Calculated properties

Ni_4 on TiN(111) whose next N layer is fully replaced by O, minimum-energy piled-up or vertical arrangement / r²SCAN+rVV10 (remark: an idealized termination) / minimum Ni-Ni interatomic distance in the cluster 2.25 Å / d_min(O_surf) 1.86 Å / sum of the Bader charges of the cluster atoms 1.21 e / net Hirshfeld spin moment of the cluster 3.6 Bohr magnetons / E_adh (vs. isolated cluster at its as-adsorbed geometry, positive if bound) 4.75 eV